First-principles data

bare (100) face of W, one impact of a neutral 8 eV He atom, normal incidence, impact parameter 1.87 Å to a topmost W and 0.60 Å to a second W 1.5 Å below the top, T = 0 K, at maximum force on the projectile
functional: r²SCAN molecular dynamics
remark: one trajectory, not a mean
force acting on the projectile: 13.1 eV/Å
d(projectile–nearest W): 1.41 Å
depth of the incident particle beneath the highest host atom (negative when above): 0.38 Å
E_kin,proj: 1.22 eV

H/Si(100)-(2×1) (two H per dimer, one on each atom), one impact of a neutral 50 eV Ar atom, incident at 55° from the normal, on a line that passes 1.74 Å from H 1.4 Å above the top and 0.54 Å from H 1.4 Å above the top, slab at 0 K, at the moment of the greatest force on the projectile
functional: r²SCAN molecular dynamics
remark: one trajectory, not a mean
force acting on the projectile: 27.5 eV/Å
d(projectile–nearest Si): 1.59 Å
depth of the incident particle beneath the highest host atom (negative when above): -1.16 Å
E_kin,proj: 32.47 eV

adsorbate-free amorphous Al2O3, one impact of a neutral 15 eV Ar atom, perpendicular impact, aimed 0.79 Å laterally from an O atom 0.6 Å beneath the top and 0.88 Å from an Al atom 1.2 Å beneath the top, 0 K slab, at the instant of greatest force on the projectile
functional: r²SCAN molecular dynamics
remark: one trajectory, not a mean; a learned potential made the glass
force acting on the projectile: 17.0 eV/Å
d(projectile–nearest Al): 1.76 Å
depth of the incident particle beneath the highest host atom (negative when above): -0.31 Å

Cl-covered Si0.5Ge0.5(100)(2×1) (two Cl per dimer, one on each atom), one impact of a neutral 15 eV Ar atom, polar angle 0°, aim offset 0.1 Å from the middle of the largest open gap between the top atoms, incoming line 1.85 Å from Ge (1.2 Å below top) and 0.23 Å from Ge (2.5 Å below top), 0 K substrate, at the moment the projectile feels the largest force
functional: r²SCAN molecular dynamics
remark: one trajectory, not a mean
force acting on the projectile: 16.2 eV/Å
d(projectile–nearest Ge): 1.87 Å
depth of the incident particle beneath the highest host atom (negative when above): 0.80 Å
E_kin,proj: 1.79 eV

O/Mo(110) (2×1), θ = 0.5 ML, threefold-hollow adsorption, one impact of a neutral 50 eV Ar atom, incident at 75° from the normal, on a line that passes 1.77 Å from O 1.1 Å above the top and 0.94 Å from O 1.1 Å above the top, slab at 0 K, at the moment of the greatest force on the projectile
functional: r²SCAN molecular dynamics
remark: one trajectory, not a mean
force acting on the projectile: 12.6 eV/Å
d(projectile–nearest O): 1.84 Å
depth of the incident particle beneath the highest host atom (negative when above): -2.49 Å
E_kin,proj: 42.31 eV

a-SiO2 with surface Si–CH3 groups (4.1 nm⁻²), one impact of a neutral 25 eV H atom, incident along the normal, on a line that passes 0.98 Å from H 1.2 Å above the top and 1.54 Å from H 1.4 Å above the top, slab at 0 K, at the moment of the greatest force on the projectile
functional: r²SCAN molecular dynamics
remark: one trajectory, not a mean; a learned potential made the glass
force acting on the projectile: 29.7 eV/Å
d(projectile–nearest Si): 0.97 Å
E_kin,proj: 13.88 eV

bare (111) face of Pt, one impact of a neutral 4 eV Xe atom, target at 0 K, bombarded at 45° to the normal, line of incidence 0.89 and 1.11 Å from two Pt atoms in the top surface plane, when the incident particle experiences the largest force
functional: r²SCAN molecular dynamics
remark: one trajectory, not a mean
force acting on the projectile: 8.2 eV/Å
d(projectile–nearest Pt): 2.25 Å
depth of the incident particle beneath the highest host atom (negative when above): -2.06 Å
E_kin,proj: 1.64 eV